Calculated properties

## In7P2As4Sb [Cm], Si substituting for In (site 7 of 7), 1 in 21
PET-OMAD-S (machine-learned potential) results
substitution energy: 0.65 eV